Crystal & Symmetry & System & Method & Remark & Result \\
\hline
interstitial B atom located within the sheet of suspended monolayer InSe & - & - & r2SCAN+rVV10 & the same atoms are lower as another defect; not checked against measurements & binding energy of the free neutral atom to the sheet (positive if bound) 2.50 eV \\
breaking of the Si–H bond in Si(OH)$_{3}$-H by aqueous NH$_{2}$O⁻ & - & 3 additional explicit H₂O, etchant at 1 mol L⁻¹, associative reaction path & LC-ωPBE-D3(BJ)/SMD//B3LYP-D4 & this method missed its lab check & maximum Gibbs energy rise from the reactants or any minimum to a later transition state at 25 °C 70.4 kJ mol⁻¹; log₁₀(k$_{TST}$/s⁻¹) per bond (25 °C, [etchant] = 1 M) 0.5 \\
(110) surface of tungsten, initially bare, with 4.7 oxygen atoms added per square nanometer & - & recoil ejection of W from the surface, 0 K, 0.85 nm² cell, W kicked outward along the normal, 10 W-W and 2 W-O bonds to the surface, 1.15 Å below the topmost atom & r2SCAN+rVV10 on r2SCAN geometries & the same calculation in r2SCAN missed its lab check on differences between elements' cohesive energies; the free atom's calculated spin isn't the real one's & unrelaxed removal energy of neutral W (all atoms fixed) 11.39 eV \\
Ge(100)-(2×1), with one SH and one H on each dimer, and every SH on the same side of the row & - & etch step (*Ge)2(*GeH)Ge(SH) + H2O(g) + H2O(g) → (*Ge)2(*GeH)Ge(OH) + H2O(g) + H2S(g) (H2O replacing SH, with a second H2O as the proton's relay), at a site where one Ge atom starts bonded to S at 2.26, Ge at 2.45, Ge at 2.46, Ge at 2.50 Å, 1.28 nm² cell & r2SCAN+rVV10 & not checked against measurements & total co-adsorption energy of the two molecules in the initial state, negative for binding -1.07 eV; ΔE$_{rxn}$ (separated reactants → separated products) 0.46 eV; minimum ΔE$_{rxn}$ over the sites sampled (separated reactants → separated products) 0.40 eV; ΔE$_{rxn}$ (separated reactants → adsorbed products, before desorption) 0.18 eV; energy to desorb both gaseous products 0.28 eV \\
gallium zinc oxide (amorphous, 1 Ga per 1 Zn) & - & O atom (neighbours Ga at 1.82 Å (which has 4 O), Ga at 1.93 Å (5 O), Zn at 1.97 Å (4 O)), quenched structure 6, no defects, broadening of 1 eV, energy axis shifted so the ZnO peak matches experiment & r2SCAN with a full core hole & not checked against measurements; a learned potential made the glass & oxygen K-edge photoabsorption cross section at peak 1 of 4 1.00 Mb; peak absorption cross section at the oxygen K edge (2nd peak out of 4) 0.87 Mb; O K-edge XANES peak cross-section (peak 3 of 4) 0.83 Mb; oxygen K-edge X-ray absorption cross section at peak 4 of 4 0.52 Mb \\
gaseous B(SiH3)Cl2 & - & name: dichloro(silyl)borane & binary-encounter-Bethe (BEB) theory on G0W0 levels//ωB97X-D3(BJ) & this method missed its lab check & σ$_{max}$ (total electron-impact ionization) 13.0 Å² \\
alpha-Ga2O3 & R-3c & Na on Ga's site & DD-RSH-CAM & the host's gap may be too wide & charge-state transition level (3+/2+) referenced to the VBM 1.40 eV; charge-state transition level (3+/2+) under the CBM 4.49 eV \\
indium gallium oxide (amorphous, 1 In per 5 Ga) & - & Ga atom (bonded to 5 O; 3.97 Å from the defect) at an O vacancy with one H 3.2 Å away (charge -1; as H on metal; the missing O was bonded to 3 Ga; the metals nearest to the vacant site are Ga at 1.6 Å, In at 1.8 Å, Ga at 2.1 Å, Ga at 3.1 Å and Ga at 3.4 Å) & LAK on r2SCAN geometries & such values missed their lab check; a learned potential made the glass; metals trap two of the electrons, and in HSE06 such forms are almost never as stable as charge +1 & nuclear quadrupole coupling constant C_Q of ⁷¹Ga 18.2 MHz \\
the reaction HfH(cyclo[CCHCHCHCH])CpCl* → HfH(cyclo[CCHCHCHCH])Cl* + (Cp)* on Hf/N-terminated HfN(100) & - & - & harmonic transition-state theory on optB88-vdW//rev-vdW-DF2 & the same calculation in rev-vdW-DF2 missed its lab check on barriers; the barrier may be far too high, as the path may not begin at the reactant's lowest pose; the saddle is mainly another motion than the bond's breaking & log10 of the forward rate constant in s⁻¹ at 200 °C 3.5; log10 of the forward rate constant in s⁻¹ at 300 °C 5.1; log10 of the forward rate constant in s⁻¹ at 400 °C 6.2; lg(k$_{rev}$/s⁻¹) at 300 °C, site-normalised, unit coverages 3.8 \\
perovskite-type SrZrO$_{3}$ co-doped on the Zr sublattice with 1 Mg and 2 Nb per 8 formula units & - & most stable ordering identified (P$\bar{1}$), optimized at zero stress & HSE06 on r2SCAN+rVV10 geometries & not checked against measurements & theoretical bandgap energy 4.45 eV \\
P6₃mc phase of InN with 2.78% of its indium atoms replaced by germanium (8.9×10²⁰ cm⁻³) & - & neutral dopants arranged periodically, fixed undoped r2SCAN cell, without spin-orbit interaction & DFT (r2SCAN) & not checked against measurements & E$_{F}$ − E$_{C}$ (rigid-band approximation, undoped host at the same electron concentration) 1.582 eV; density of states at E$_{F}$ with the host bands unperturbed and E$_{F}$ shifted to give the same electron concentration 1.7e+21 per eV per cm³ \\
Na/graphene (single adatom) & - & - & r2SCAN+rVV10 & - & minimum adatom–C distance at the TS of the lowest-barrier hop 2.54 Å; height h at the TS of the most favorable hop, above the top atom of the clean surface 2.37 Å; QTAIM (Bader) charge at the saddle point of the lowest-barrier hop 0.74 e; magnitude of the Hirshfeld atomic spin population N↑ − N↓ of the adatom at the easiest hop's saddle point 0.21 μ_B \\
monoclinic HfO$_{2}$ & P2$_{1}$/c & vacant oxygen site neighboring tungsten incorporated on the hafnium sublattice (VO–WHf), on O bonded to 3 Hf at 2.08 Å on average, magnetization 2 μB per cell at charge -2 and 1 μB per cell at charge -3 & DFT (r2SCAN) & the spin is unsure; such values missed their lab check & lattice relaxation energy in charge state -2, starting from the relaxed structure of charge state -3 0.72 eV; HR factor, q = -2, starting at the q = -3 geometry 20; effective phonon frequency ħΩ for charge state -2 in the -2/-3 configuration coordinate diagram 26 meV; lattice relaxation energy in charge state -3, starting from the relaxed structure of charge state -2 0.69 eV; HR factor, q = -3, starting at the q = -2 geometry 19; effective phonon frequency ħΩ for charge state -3 in the -2/-3 configuration coordinate diagram 27 meV \\
reconstruction of the clean β-phase Si$_{3}$N$_{4}$ (0001) face, decorated with 18.7 hydrogen adatoms per nm² & - & periodic surface cell, 1.50 nm² in area & r2SCAN+rVV10 & a rebuilt layer, which a real surface needn't reach & valence band edge of the top half of the slab, referenced to the vacuum level -5.36 eV; LUMO level of the upper half of the slab relative to vacuum -0.66 eV \\
ZnO (hexagonal, P63mc) with 6.25% Pb occupancy on the Zn site (2.6×10²¹ cm⁻³) & - & neutral dopants arranged periodically, fixed undoped r2SCAN cell, without spin-orbit interaction & TASK on r2SCAN geometries & not checked against measurements & VBM energy of the doped crystal relative to the pristine VBM, after alignment at the host cores 0.085 eV; Bloch spectral weight of the VB edge 77 %; Pb character at the top of the valence band 0.1 % \\
first intermediate in the aqueous oxidation of the Si-Ge bond of Si(GeH3)(OH)F-GeH3 (a cluster model of SiGe) by HO2⁻ & - & 3 further explicit waters, etchant at 1 mol/L, multistep oxidation; at this point: adduct & ωB97M-V/SMD//B3LYP-D4 & - & Wiberg bond index (WBI) for the Si-Ge bond to the departing group 0.84; charge of the central Si in Knizia's intrinsic atomic orbital scheme 1.31 e; leaving-germanium IAO charge 0.09 e \\